Calculated properties

YScGaN3 (P3m1), Cd_Ga, 1 in 4 by LDA (remark: doubtful: it includes the strain energy of another functional's geometry) => substitution energy 2.5 eV
Hf2ZrS6, Sb substituting for S (next to 3 Hf) in a sheet, 1 in 18 by GGA-PBEsol (remark: doubtful) => substitution energy 3.2 eV
BiSb3Se2Te4, Pb_Sb (site 1 of 3) in a sheet, 1 in 6 by r²SCAN+rVV10 (remark: doubtful: it includes the strain energy of another functional's geometry) => substitution energy 0.0 eV
YScAl4N6 (Cm), O_N (site 2 of 4), 1 in 18 by GGA-PBE (remark: doubtful: it includes the strain energy of another functional's geometry) => substitution energy -1.4 eV
InGa2Al3N6 (P3m1), Cd_Ga (site 2 of 2), 1 in 6 by LDA (remark: doubtful: it includes the strain energy of another functional's geometry) => substitution energy 3.7 eV
cubic gallium nitride, Si_Ga, 1 in 16 by SCAN (remark: doubtful: it includes the strain energy of another functional's geometry) => substitution energy 0.1 eV
TaW3Se4Te4 (P3m1), Sb substituting for Te (site 2 of 4), 1 in 12 by optB88-vdW (remark: doubtful: it includes the strain energy of another functional's geometry) => substitution energy 1.2 eV
Ga3Al2As5 (Cm), Fe_Ga (site 1 of 3), 1 in 9 by LDA (remark: doubtful: it includes the strain energy of another functional's geometry) => substitution energy 2.1 eV
δ-Al3Ni2, Ga_Al (11-fold site), 1 in 18 by LDA (remark: doubtful: it includes the strain energy of another functional's geometry) => substitution energy 0.3 eV
HfWTi2O8 (Pm), Ta_Ti (site 1 of 2), 1 in 8 by r²SCAN (remark: doubtful: it includes the strain energy of another functional's geometry) => substitution energy 1.0 eV
TaTi3Si4 (Pmmm), Zr_Ta, 1 in 4 by vdW-DF-C09 (remark: doubtful: it includes the strain energy of another functional's geometry) => substitution energy -0.6 eV
trigonal tellurium, I_Te, 1 in 27 by GGA-PBE (remark: doubtful: it includes the strain energy of another functional's geometry) => substitution energy 0.2 eV